DFT results

Task: estimate the r2SCAN meta-GGA result for interstitial Au in β-MoSi2 in P6222.
Answer: distance from the Au atom to its nearest neighbour, Si (charge +1) 2.21 Å and distance from the Au atom to its nearest neighbour, Si (charge -1) 2.22 Å

Q: What does optB88-vdW//rev-vdW-DF2 give for HCO adsorbed on Mo(321) with a precoverage of 3.0 (CH3)3CN nm⁻² (1.67 nm² cell) (remark: the same calculation in rev-vdW-DF2 missed its lab check on clean surfaces; the layer has a lower arrangement that the search missed; the search may have missed a lower arrangement of the layer; the clean surface's cell may differ in width)?
A: The change in adsorption energy from the clean surface (positive if weaker) is 0.19 eV.

Q: What does r²SCAN+rVV10 give for the (100) surface of rock salt (Fm-3m) GaN (with water at a chemical potential of -1.0 eV from a free molecule's energy at 0 K, lowest termination found) (remark: this method missed its lab check)?
A: The surface energy is -0.28 J/m².

Q: What does r²SCAN+rVV10 give for RuO4(ads) on clean Ti(0001) (coverage 0.84 per nm², reacted: split into RuO (on Ti) and 3 × O (on Ti), 3 Ru-O bonds opened) (remark: this method missed its lab check; the slab's magnetism is unchecked; the slab's magnetism is probably much exaggerated; other products may be lower)?
A: The reactive adsorption energy from the gas (negative if exothermic) is -19.64 eV.

Task: estimate the r²SCAN ΔSCF on r²SCAN+rVV10 geometries result for a C atom (in C10H10LaO3; bonded to H, 2 C and La; C-C 1.42 to 1.51 Å, C-La 2.68 Å) of the adsorbed product of the step O-La(C5H5)2* + O3 → O-La(C5H5)(C5H5O3)* (earlier: LaCp3 binds at O-H and loses Cp as CpH) on α-cristobalite SiO2(101) with 4.9 single silanols per nm² (coverage 0.61 per nm²) (remark: not checked against measurements; the product may have lower forms).
Answer: core-level C 1s binding-energy shift (relative to C bonded to H, 2 C and La in gaseous LaCp3) -1.12 eV, initial-state part of the C 1s shift (relative to C bonded to H, 2 C and La in gaseous LaCp3) -0.42 eV and final-state (screening) part of the C 1s shift (relative to C bonded to H, 2 C and La in gaseous LaCp3) -0.70 eV

Task: estimate the HSE06 on r²SCAN geometries result for a Zn atom (bonded to 4 O; 3.54 Å from the defect) at an O vacancy (charge +2; the missing O was bonded to 2 Ga and 2 Zn; nearest metals Ga at 2.1 Å, Zn at 2.2 Å, Zn at 2.4 Å, Ga at 2.4 Å and Zn at 3.2 Å) in amorphous In-Ga-Zn-O (In:Ga:Zn = 2:1:3) (remark: such values missed their lab check; a learned potential made the glass).
Answer: quadrupole coupling C_Q of ⁶⁷Zn -28.0 MHz

Q: What does RPBE//r²SCAN+rVV10 give for the reaction CH3* + H* → CH4(g) (recombinative desorption) at two bonded surface atoms (Ga-CH3 and N-H) on otherwise clean GaN(10-10), with one In atom in the nearest like top site that isn't bonded to the site (1.32 nm² cell) (remark: not checked against measurements)?
A: The reaction energy (to the separated products) is 1.08 eV, the reaction energy (to the adsorbed products, before desorption) is 1.18 eV and the desorption energy of the gaseous product is -0.11 eV.

Task: estimate the r2SCAN meta-GGA result for Cl on Se's site next to Cl on Se's site in 2H-WSe2 in P63/mmc (2H polytype, at the measured lattice, charge -1, C2v but nearly D3h symmetry, atom: the other of the defect's two Cl, with 3 W as neighbours).
Answer: single-atom (Einstein) wavenumber (stiffest axis, with all other atoms held) 226 cm-1, single-atom (Einstein) wavenumber (middle axis, with all other atoms held) 205 cm-1 and single-atom (Einstein) wavenumber (softest axis, with all other atoms held) 191 cm-1